According to HSE06 ΔSCF on r2SCAN geometries, a Zn atom (with a share of the trapped electrons; neighbours O at 1.92 and 1.95 Å; nearest metal In at 2.53 Å; 2.09 Å from the defect) at an O vacancy (charge 0; the missing O was bonded to 2 In and 1 Zn; nearest metals In at 1.8 Å, Zn at 2.1 Å, In at 2.5 Å, Ga at 3.1 Å and Ga at 3.6 Å) in InGaZnO4 (amorphous, low density, 5.24 g/cm³) (remark: not checked against measurements; a learned potential made the glass) has a core-level Zn 2p binding-energy shift (relative to its element's mean in the defect-free film) of 0.60 eV.